Simulation summary

Task: estimate the HSE06 on r2SCAN geometries result for a Zn atom (bonded to 3 O; 3.82 Å from the defect) at interstitial H (charge -1; as H on metal; nearest metals Ga at 1.6 Å, In at 2.2 Å, Zn at 3.5 Å, Zn at 3.8 Å and In at 4.0 Å) in InGaZnO4 in a low-density amorphous state at 4.75 g/cm³ (remark: such values missed their lab check; a learned potential made the glass; usually not the lowest form at this charge).
Answer: zinc-67 quadrupolar coupling C_Q 52.0 MHz